| Crystal | Space group | Case | Functional | Remark | Result |
|---|---|---|---|---|---|
| NbAl$_{3}$ | #139 | D0_22, uniaxial-strain loading perpendicular to (100), no lateral relaxation | DFT (r2SCAN) | past the first instability in r2SCAN | min. phonon freq. (18% tensile strain, small-supercell q-points, excl. Γ acoustic modes, imaginary if < 0) -0.39 THz; min. phonon freq. (21% tensile strain, small-supercell q-points, excl. Γ acoustic modes, imaginary if < 0) -2.11 THz |
| GaAs | - | Ga$_{\mathrm{As}}$–Be$_{\mathrm{Ga}}$ center, charge +1, atom: Ga with 2 Ga at 2.43 Å and 1 Be at 2.79 Å, part of the defect | DFT (r2SCAN) | the ground state's spin is unsure | ground-state partial charge on gallium from Bader analysis 0.12 e |
| O vacancy with added 2 H near the interface of amorphous Al2O3 on SnO(001) | - | at a depth of 1.1 Å in amorphous Al$_{2}$O$_{3}$ from interface 1 | r2SCAN+rVV10 | one site in one model; not checked against measurements | E$_{bind}$(2 H) referenced to free atoms, positive for binding, q = 0 for both initial and final states 5.96 eV; E$_{b}$ relative to 2 isolated H atoms (E$_{b}$ > 0 if bound), E$_{F}$ at the valence band maximum of SnO 5.96 eV; binding energy of 2 H atoms with respect to free atoms, positive for bound, Fermi level at the middle of the SnO band gap 5.96 eV; energy gained on binding 2 isolated hydrogen atoms, Fermi level at the CBM of SnO 5.96 eV |
| bare InP(001)(2×4) mixed-dimer surface | - | neutral B atom on In's site, slab model with a 2.77 nm² lateral cell | RPBE//r2SCAN+rVV10 | r2SCAN+rVV10 missed its lab check; includes a rearrangement of the surface | segregation energy from the sixth atomic layer to the second atomic layer (a fourfold site next to one cation) (negative if favourable) -0.43 eV |